(112) Cd₃Na surface in Fm-3m, No. 225 | r2SCAN+rVV10 | surface energy: 0.6 J/m²
zinc-blende magnesium selenide, temperature: 300, mass of: Mg, mass: 112.4 | Boltzmann equation in r2SCAN+rVV10, with Mg's mass set to 112.4 | mean lattice thermal conductivity at 300 K by the Boltzmann equation in r2SCAN, with one element's mass changed: 13.80 W/(m K) | lattice thermal conductivity in its best direction at 300 K by the Boltzmann equation in r2SCAN, with one element's mass changed: 13.80 W/(m K) | lattice thermal conductivity in its worst direction at 300 K by the Boltzmann equation in r2SCAN, with one element's mass changed: 13.80 W/(m K) | ratio of the best direction's lattice thermal conductivity to the worst's at 300 K by the Boltzmann equation in r2SCAN, with one element's mass changed: 1.00 | mean lattice thermal conductivity with one isotope of each element at 300 K by the Boltzmann equation in r2SCAN, with one element's mass changed: 14.70 W/(m K) | mean width of the phonons, as a share of their frequency, at 300 K by the Boltzmann equation in r2SCAN, with one element's mass changed: 1.30 %
AuPt₂Ir in P4/mmm, No. 123 | r2SCAN meta-GGA | spin polarisation of the current, negative for the minority spin: 0.00 % | lowest plasma frequency of any direction: 4.45 eV | highest plasma frequency of any direction: 6.11 eV | resistivity times mean free path: 8.4 10⁻¹⁶ Ω m² | resistivity times mean free path, along the best axis: 7.0 10⁻¹⁶ Ω m² | resistivity times mean free path, along the worst axis: 14.3 10⁻¹⁶ Ω m²
Nb₄Ca₃O₁₂F₂ in R-3m, No. 166 | r2SCAN meta-GGA | electron effective mass: 0.83 electron masses
BeMgSe₂ in Pna2₁, No. 33, carriers: electrons | a model fitted to full electron-phonon transport (PBEsol, on bands fitted to HSE06's) | best power factor with electrons, as a mean over directions, by a model fitted to full matrix elements: 4.8 μW/(cm K²)
ordered Mg₀.₈Hg₀.₂S in Cmc2₁, No. 36 | r2SCANh (remark: without LO-TO splitting) | highest zone-center phonon: 381 cm⁻¹
LaSnO in P4/nmm | r2SCAN+rVV10 | formation energy: -2.4 eV per atom
Mo₂Cs₃O₇Br in P6₃/mmc, No. 194 | r2SCAN meta-GGA | magnetic moment: 0.0 μB per atom
Hf2Pd3Au in P4mm, no spin | r2SCAN meta-GGA | formation energy: -0.8 eV per atom
zinc-blende GaP in F-43m | DD-RSH-CAM with spin-orbit coupling | calculated band gap: 2.3 eV; vs lab value: band gap 2.3 eV (zincblende, 300 K)
(10-1) BeY₆Se₅ surface in C2/m, No. 12 | r2SCAN meta-GGA | work function: 2.9 eV
Cu₂Al₆O₁₇B₄ in Cm, No. 8 | r2SCAN+U | largest atomic moment: 0.72 μB | magnetisation: 0.00 T | lead of parallel spins over the best other order: -3 meV per magnetic atom
ZnMg₂O₃ in Immm, No. 71, temperature: 300 | Boltzmann equation in the hybrid HSE06 | mean lattice thermal conductivity in HSE06 at 300 K: 16.7 W/(m K) | lattice thermal conductivity in its worst direction at 300 K by the Boltzmann equation in HSE06: 15.15 W/(m K) | ratio of the best direction's lattice thermal conductivity to the worst's at 300 K by the Boltzmann equation in HSE06: 1.24 | mean width of the phonons, as a share of their frequency, at 300 K by the Boltzmann equation in HSE06: 1.98 % | share of the lattice thermal conductivity that is tunnelling between modes at 300 K by the Boltzmann equation in HSE06: 3.24 %
ThAgSn2 in I4/mmm | r2SCAN+rVV10 | bulk modulus: 84 GPa
Ba₅TlI₄ in I4/m, No. 87 | r2SCAN meta-GGA | bulk modulus: 20 GPa
Cs2BiHgI6 in P21/c | r2SCAN+rVV10 | spin polarisation of the current, negative for the minority spin: 0.00 % | root-mean-square Fermi velocity: 6.06 10⁵ m/s | lowest plasma frequency of any direction: 1.99 eV | resistivity times mean free path: 59.8 10⁻¹⁶ Ω m² | resistivity times mean free path, along the best axis: 53.5 10⁻¹⁶ Ω m² | resistivity times mean free path, along the worst axis: 75.5 10⁻¹⁶ Ω m²